Compound  Symmetry  Method  Result
YCu₂O₄  I4₁/a  DFT-r2SCAN  shear elastic modulus 71.5 GPa; Young's modulus (Y) 189 GPa; transverse contraction ratio 0.32; ρ_calc 6.12 g/cc; bulk modulus B 171 GPa; A^U 0.88
ZnAlAsS  R3m  DFT-HSE06  calculated bandgap 2.3 eV
Sr2PtAl3  P63/mmc  DFT-r2SCAN  reflectance at a wavelength of 450 nm 51 %; reflectance at a wavelength of 550 nm 50 %; reflectance at a wavelength of 633 nm 48 %; reflectance at a wavelength of 650 nm 48 %
Zr₂VCo₂  Immm  DFT-r2SCAN  V/N 16 Å3/atom
MnCo₁₀B₃  Fm3̄m  DFT-r2SCAN  mean Bader effective charge QB of Mn 0.67 e; mean Bader effective charge QB of Co 0.09 e; mean Bader effective charge QB of B -0.52 e
Pt  I4/mmm  DFT-r2SCAN  Pt 5d orbital occupancy per atom 8.9; occupied Pt 5d band center relative to the Fermi level -3.33 eV
LaRh₂AsP  P4/nmm  DFT-r2SCAN  absorptive part of the interband relative permittivity at 3 eV 12; absorptive part of the interband relative permittivity at 5 eV 9.2
Mn2RhZn  F-43m  DFT-r2SCAN  bulk modulus B 132 GPa
Na₆GaAs₃  P1̄  DFT-r2SCAN  electron mass 7° off the a-axis 0.13 m_0; conduction-band effective mass 10° off the ac-plane normal 0.14 m_0; electron effective mass me* at 2° from the (001) normal 0.34 m_0
SrCaPd₂Ga₄  Amm2  DFT-r2SCAN  E_form -0.7 eV/atom
CaLaPdGe2  C2/m  DFT-r2SCAN  interband ε2 averaged over 800–2500 nm 20
Y₄TeSe₅  C2/m  r2SCAN+rVV10  ∂Eg/∂p -125 meV/GPa; calculated band gap volume deformation potential 4.64 eV; calculated hydrostatic deformation potential of the lowest direct gap (dE/d ln V) 4.47 eV; bulk modulus B 37.2 GPa